Simulation summary

amorphous InGaZnO_x (In/Ga/Zn molar ratio 10/1/1), O atom (bonded to 4 In; 3.56 Å from the defect) at an O vacancy holding one H (charge -1; as H on metal; the missing O was bonded to 4 In; nearest metals In at 2.2 Å, In at 2.4 Å, In at 2.5 Å, In at 2.6 Å and In at 2.6 Å) by r2SCAN (remark: such values missed their lab check; a learned potential made the glass; it may ionize in a larger cell; metals trap two of the electrons, and in HSE06 such forms are almost never as stable as charge +1) → ¹⁷O NMR quadrupolar coupling parameter C_Q -1.73 MHz, asymmetry parameter η of the electric field gradient tensor 0.71
am-InGaZnO$_{4}$, O atom (bonded to 3 In and 1 Zn at 2.05 to 2.21 Å), defect-free, quenched sample 5 by r2SCAN with semicore states (remark: such values missed their lab check; a learned potential made the glass) → ¹⁷O NMR quadrupolar coupling parameter C_Q 1.88 MHz
amorphous InGaZnO_x (In/Ga/Zn molar ratio 2/1/1), O atom (bonded to 1 In, 1 Ga and 2 Zn; 3.40 Å from the defect) at an O vacancy (charge 0; the missing O was bonded to 1 In, 1 Ga and 1 Zn; nearest metals Zn at 1.5 Å, Ga at 1.7 Å, In at 2.1 Å, Ga at 2.9 Å and Zn at 3.5 Å) by r2SCAN (remark: such values missed their lab check; a learned potential made the glass) → ¹⁷O NMR quadrupolar coupling parameter C_Q -2.28 MHz, asymmetry parameter η of the electric field gradient tensor 0.59
amorphous In-Ga-Zn oxide (In:Ga:Zn = 1:1:2), O atom (bonded to 1 In, 1 Ga and 2 Zn at 1.85 to 2.27 Å), defect-free, quenched sample 2 by r2SCAN with semicore states (remark: such values missed their lab check; a learned potential made the glass) → ¹⁷O NMR quadrupolar coupling parameter C_Q 3.07 MHz
amorphous In-Ga-Zn oxide (In:Ga:Zn = 4:2:3), O atom (bonded to 2 In and 2 Zn at 2.05 to 2.37 Å), defect-free, quenched sample 1 by LAK on r2SCAN geometries (remark: such values missed their lab check; a learned potential made the glass) → ¹⁷O NMR quadrupolar coupling parameter C_Q 1.95 MHz
amorphous In-Ga oxide (In:Ga = 1:1), O atom (bonded to 2 In and 1 Ga; 3.62 Å from the defect) at interstitial H (charge +1; as a hydroxyl; nearest metals Ga at 2.4 Å, In at 2.7 Å, Ga at 3.0 Å, Ga at 3.0 Å and In at 3.1 Å) by HSE06 on r2SCAN geometries (remark: such values missed their lab check; a learned potential made the glass) → ¹⁷O NMR quadrupolar coupling parameter C_Q 5.58 MHz
amorphous ternary oxide containing indium and zinc in a mole ratio of 1 to 5, O atom (bonded to 4 Zn; to 5 Zn without the defect; 3.43 Å from the defect) at an O vacancy holding one H (charge +1; as H on metal; the missing O was bonded to 4 Zn; nearest metals Zn at 1.9 Å, Zn at 2.0 Å, Zn at 2.0 Å, Zn at 2.8 Å and Zn at 3.1 Å) by r2SCAN (remark: such values missed their lab check; a learned potential made the glass; the sign means little, as η is near 1) → ¹⁷O NMR quadrupolar coupling parameter C_Q -2.76 MHz, asymmetry parameter η of the electric field gradient tensor 0.94
am-Ga$_{2}$O$_{3}$, O atom (bonded to 3 Ga; to 4 Ga without the defect; 3.07 Å from the defect) at interstitial H (charge +1; as a hydroxyl; nearest metals Ga at 2.2 Å, Ga at 2.3 Å, Ga at 2.6 Å, Ga at 2.9 Å and Ga at 2.9 Å) by HSE06 on r2SCAN geometries (remark: such values missed their lab check; a learned potential made the glass; includes a lasting rearrangement of the glass) → ¹⁷O NMR quadrupolar coupling parameter C_Q 3.45 MHz
amorphous InGaZnO_x (In/Ga/Zn molar ratio 1/3/2), O atom (bonded to 2 Ga and 1 Zn at 1.86 to 1.98 Å), defect-free, quenched sample 5 by HSE06 on r2SCAN geometries (remark: such values missed their lab check; a learned potential made the glass) → ¹⁷O NMR quadrupolar coupling parameter C_Q 5.51 MHz
amorphous ternary oxide containing gallium and zinc in a mole ratio of 2 to 1, O atom (bonded to 1 Ga and 2 Zn at 1.82 to 1.96 Å), defect-free, quenched sample 1 by HSE06 on r2SCAN geometries (remark: such values missed their lab check; a learned potential made the glass) → ¹⁷O NMR quadrupolar coupling parameter C_Q -4.57 MHz
amorphous In-Zn oxide (In:Zn = 2:1), O atom (bonded to 2 In and 1 Zn; 3.14 Å from the defect) at an O vacancy (charge 0; the missing O was bonded to 3 In; nearest metals In at 1.6 Å, In at 2.0 Å, In at 2.3 Å, In at 3.6 Å and In at 3.6 Å) by HSE06 on r2SCAN geometries (remark: such values missed their lab check; a learned potential made the glass; it may ionize in a larger cell) → ¹⁷O NMR quadrupolar coupling parameter C_Q 4.65 MHz
amorphous InGaZnO_x (In/Ga/Zn molar ratio 1/1/4), O atom (bonded to 4 Zn; 3.20 Å from the defect) at an O vacancy (charge 0; the missing O was bonded to 1 Ga and 2 Zn; nearest metals Ga at 1.5 Å, Zn at 1.7 Å, Zn at 1.7 Å, Zn at 3.4 Å and Zn at 3.4 Å) by LAK on r2SCAN geometries (remark: such values missed their lab check; a learned potential made the glass) → ¹⁷O NMR quadrupolar coupling parameter C_Q 3.78 MHz
amorphous InGaZnO_x (In/Ga/Zn molar ratio 3/1/1), O atom (bonded to 1 In and 2 Ga; 3.92 Å from the defect) at an O vacancy holding one H (charge -1; as H on metal; the missing O was bonded to 2 In and 1 Zn; nearest metals In at 1.6 Å, In at 2.1 Å, In at 2.2 Å, Zn at 2.6 Å and Zn at 3.1 Å) by LAK on r2SCAN geometries (remark: such values missed their lab check; a learned potential made the glass; it may ionize in a larger cell; metals trap two of the electrons, and in HSE06 such forms are almost never as stable as charge +1) → ¹⁷O NMR quadrupolar coupling parameter C_Q 3.04 MHz
amorphous ternary oxide containing indium and zinc in a mole ratio of 1 to 3, O atom (bonded to 1 In and 4 Zn; 3.61 Å from the defect) at an O vacancy (charge 0; the missing O was bonded to 1 In and 3 Zn; nearest metals Zn at 1.8 Å, Zn at 1.8 Å, Zn at 1.8 Å, In at 2.2 Å and Zn at 3.1 Å) by HSE06 on r2SCAN geometries (remark: such values missed their lab check; a learned potential made the glass; includes a lasting rearrangement of the glass) → ¹⁷O NMR quadrupolar coupling parameter C_Q 2.39 MHz